BaLa2Te3 (space group P-3m1, No. 164) by r2SCAN+rVV10 → reflectance (450 nm) 16 %, reflectance (550 nm) 13 %, reflectance (633 nm) 17 %, reflectance (650 nm) 18 %
AgIn2Mg5Pt2 (space group P4/mbm, No. 127) by DFT-r2SCAN → electrons per atom (filled shells, Pt 5d) 9.4, band centre from the Fermi level (filled shells, Pt 5d) -3.63 eV, electrons per atom (filled shells, Ag 4d) 9.9, band centre from the Fermi level (filled shells, Ag 4d) -5.33 eV, electrons per atom (filled shells, In 5s) 1.5, band centre from the Fermi level (filled shells, In 5s) -5.75 eV
Mn2Fe2IrPtAl2 (space group P-4m2) by DFT-r2SCAN → interband ε2 (0.5 eV) 45, interband ε2 (0.75 eV) 40, interband ε2 (1 eV) 27, interband ε2 (1.25 eV) 26, interband ε2 (1.5 eV) 30, interband ε2 (2 eV) 25
Ga2Rh3Sr (space group P6/mmm, No. 191) by DFT-r2SCAN → nearest neighbours (Rh–Ga) 2.50 Å, nearest neighbours (Sr–Ga) 3.28 Å
Pt9Ta2Zn (space group P4/mmm, No. 123) by DFT-r2SCAN → states at Fermi level with spin-orbit coupling 0.10 per eV per atom, cohesive energy with spin-orbit coupling 5.88 eV/atom
CoFO4S (space group P-1, No. 2) by r2SCAN+U → mean electron effective mass 7.70 m_e
BiF5Sn (space group C2/c, No. 15) by r2SCAN shifted to the HSE06 gap → refractive index at 589 nm (along b) 1.74, refractive index at 589 nm (at 13° from a) 1.76, refractive index at 589 nm (at 32° from c) 1.80
Ca3Mg2Zn9 (space group Immm, No. 71) by DFT-r2SCAN → reflectance (450 nm) 65 %, reflectance (550 nm) 69 %, reflectance (633 nm) 70 %, reflectance (650 nm) 71 %
Ca6PdSi2 (space group P-62m, No. 189) by DFT-r2SCAN → nearest neighbours (Ca–Si) 2.99 Å, nearest neighbours (Ca–Pd) 3.05 Å
La4ScZn (space group P4/mmm, No. 123) by DFT-r2SCAN → magnetisation 0.010 T, spin polarisation at Fermi level -1 %
As2BaO6Rb2 (space group C2/m, No. 12) by DFT-HSE06 → calculated band gap 5.2 eV
GaIr4Zn3 (space group I4/mmm, No. 139) by DFT-r2SCAN (remark: metallic, and in good metals electrons carry most of the heat) → bulk over shear modulus 2.25, longitudinal sound speed 4.89 km/s, transverse sound speed 2.58 km/s, mean sound speed 2.89 km/s, Debye temperature 360 K, minimum lattice thermal conductivity 0.98 W/(m K)
Ag7Y2 (space group Cmcm, No. 63) by DFT-r2SCAN → width of hyperbolic range 0.00 eV, mean interband ε2 from 800 to 2500 nm 44
Rb3Pm2SmO6 (space group C2/m) by r2SCAN shifted to the HSE06 gap (remark: 4f levels left out) → onset of direct absorption at 1 per μm 5.00 eV, calculated onset above band gap 0.10 eV, onset of direct absorption at 10 per μm 5.36 eV, direct absorption at 589 nm 0.00 per μm, efficiency of an ideal solar cell 0.5 μm thick by direct absorption 0.0 %
Ce3LiO16P4 (space group P1, No. 1) by r2SCAN+U → energy above hull 0.0 meV/atom, density 4.46 g/cm³
N6Na3PuTh2 (space group C2/m, No. 12) by DFT-r2SCAN → site moments (Pu) 1.45 μB
K3O3Sb (space group P213, No. 198) by DFT-r2SCAN → bulk modulus 23 GPa
NiO12Ru2Sr6 (space group C2/m, No. 12) by r2SCAN+U → mean Bader basin volume (Sr) 16.4 Å³, mean Bader basin volume (Ni) 8.1 Å³, mean Bader basin volume (Ru) 9.4 Å³, mean Bader basin volume (O) 13.5 Å³
(C4N2S6F4)(AsF6)2 (space group P-1) by r2SCAN+rVV10 shifted to the HSE06 gap → calculated onset above band gap 0.00 eV, onset of direct absorption at 10 per μm 1.25 eV, direct absorption at 589 nm 0.00 per μm, efficiency of an ideal solar cell 0.5 μm thick by direct absorption 15.7 %
C2CuN7Sr6 (space group P21/c, No. 14) by DFT-r2SCAN → volume 17 Å³/atom
TmNi2Al3 (space group P6/mmm) by DFT-r2SCAN → electrons per atom (filled shells, Tm 5d) 2.1, band centre from the Fermi level (filled shells, Tm 5d) -2.70 eV, electrons per atom (filled shells, Ni 3d) 8.9, band centre from the Fermi level (filled shells, Ni 3d) -2.30 eV, electrons per atom (filled shells, Al 3p) 2.4, band centre from the Fermi level (filled shells, Al 3p) -3.60 eV
Ag4MgSr (space group F-43m, No. 216) by DFT-r2SCAN → formation energy -0.2 eV/atom
H2Se2Ti (space group C2/m, No. 12) by r2SCAN+rVV10 → wavelength (dip in reflectance) 500 nm, reflectance (dip in reflectance) 16 %
S2SeZr (space group P21/m, No. 11) by r2SCAN+rVV10 → bulk over shear modulus 1.63, longitudinal sound speed 4.05 km/s, transverse sound speed 2.35 km/s, mean sound speed 2.61 km/s, Debye temperature 276 K, minimum lattice thermal conductivity 0.61 W/(m K)
Ir2Ni2W (space group C2/m, No. 12) by DFT-r2SCAN → permittivity at 633 nm (ε1) 1.6, permittivity at 633 nm (ε2) 35
CeB2O4Br (space group P-1) by r2SCAN+U → energy above hull 0.0 meV/atom, density 4.55 g/cm³
Pd2Zn5 (space group P4/mbm, No. 127) by DFT-r2SCAN → electrons per atom (filled shells, Pd 4d) 9.6, band centre from the Fermi level (filled shells, Pd 4d) -3.57 eV, electrons per atom (filled shells, Zn 3d) 10, band centre from the Fermi level (filled shells, Zn 3d) -7.63 eV
Pm2MgTiO6 (space group P21/c) by DFT-r2SCAN → hole mass (at 6° from the normal to the ab plane) 2.6 m_e, hole mass (along b) 3.6 m_e, hole mass (at 6° from a) 4.3 m_e
C3S3Ta4V2 (space group C2/c, No. 15) by DFT-r2SCAN → electrons per atom (filled shells, Ta 5d) 3.9, band centre from the Fermi level (filled shells, Ta 5d) -4.60 eV, electrons per atom (filled shells, V 3d) 3.9, band centre from the Fermi level (filled shells, V 3d) -2.76 eV, electrons per atom (filled shells, C 2p) 3.4, band centre from the Fermi level (filled shells, C 2p) -5.17 eV
Cs2AcU3O12 (space group R-3m) by DFT-r2SCAN → plasma frequency 0.56 eV, rms Fermi velocity 0.64 ×10⁵ m/s, resistivity times mean free path 109 ×10⁻¹⁶ Ω m², lowest plasma frequency 0.50 eV, highest plasma frequency 0.66 eV, resistivity times mean free path along best axis 77.3 ×10⁻¹⁶ Ω m²
S2Sr3Te (space group Immm, No. 71) by r2SCAN+rVV10 shifted to the HSE06 gap → onset of direct absorption at 1 per μm 3.06 eV, calculated onset above band gap 0.42 eV, onset of direct absorption at 10 per μm 3.67 eV, direct absorption at 589 nm 0.00 per μm, efficiency of an ideal solar cell 0.5 μm thick by direct absorption 3.2 %
Ti2MoIr (space group Fm-3m) by DFT-r2SCAN → electrons per atom (filled shells, Ti 3d) 2.8, band centre from the Fermi level (filled shells, Ti 3d) -1.93 eV, electrons per atom (filled shells, Mo 4d) 5.6, band centre from the Fermi level (filled shells, Mo 4d) -1.60 eV, electrons per atom (filled shells, Ir 5d) 7.9, band centre from the Fermi level (filled shells, Ir 5d) -3.36 eV